First-principles data

Q: What does GGA-PBEsol give for the In₅Te₂SeS₂(11-20) surface (R-3m, #166) (thickness t = 4.1 Å) (remark: doubtful)?
A: The density of states within about 0.2 eV of the Fermi level is 0.121 states/eV per atom.

Task: estimate the rVV10 result for a sheet of SnAs (R3m) (1 layer).
Answer: cleavage energy 0.43 J/m²